Computed values

At the HISS level, the (11-20) surface of BaAgZn2 [R3m] (6.7 Å film) shows a calculated bandgap of 0.00 eV. According to PBEsol, the (11-20) surface of Ba2IrNiZn6 [R-3m] (13.2 Å film) has a calculated bandgap of 0.00 eV. According to rev-vdW-DF2, Pd2Te [No. 139] has a calculated bandgap of 0.00 eV. According to r²SCAN, a slab cut parallel to the (110) plane of In2PSb (thickness of about 9 Å, with substitution of the outermost P by As) has a calculated bandgap of 1.23 eV. According to HSE06, PbGeGa2F10 [C2] has a calculated bandgap of 5.26 eV. At the LDA level, a (100)-oriented MgCd2O3 surface [No. 36] (slab thickness = 10.5 Å) shows a calculated bandgap of 1.03 eV. At the WC level, a slab cut parallel to the (10-11) plane of Ti2Ta (thickness ≈ 9 Å) shows a calculated bandgap of 0.00 eV. At the HSE06 level, a (110)-oriented Mg2Y3Ag surface [No. 123] (slab thickness = 7.8 Å) shows a calculated bandgap of 0.00 eV. According to r²SCAN, a (110)-oriented Mn2CoAl surface [No. 99] (slab thickness = 4.0 Å) has a calculated bandgap of 0.00 eV. At the r²SCAN level, the (11-20) surface of Ga2BP3 [P3m1] (5.4 Å film) (remark: doubtful: the gap is so narrow that the bands may be crossed or inverted) shows a calculated bandgap of 0.11 eV. At the PBEsol level, a (001)-oriented VFe2Pd6 surface [No. 69] (slab thickness = 11.5 Å) (remark: doubtful) shows a calculated bandgap of 0.00 eV. At the HSE06 level, a slab cut parallel to the (110) plane of MgSc3Ir2 (thickness ≈ 9 Å, indices referred to the ordered cell, Rh substituted for the outermost Ir) shows a calculated bandgap of 0.00 eV.